Calculated properties

| crystal | symmetry | case | functional | remark | result |
|---|---|---|---|---|---|
| In$_2$SbBi | P4mm | +1.5% isotropic strain within the (001) plane | r2SCAN | doubtful | near-Fermi-level density of states (DOS, window half-width ≈ 0.4 eV) 0.292 states/eV per atom |
| zinc-blende InP | F$\bar{4}$3m | under uniaxial strain of -1% in the [111] direction | PET-MAD-S 1.6+D3(BJ) (machine-learned potential) | - | energy difference ΔE with respect to the unstrained lattice 0.757 meV/atom; σ$_{uniaxial}$ (tensile > 0) -0.987 GPa |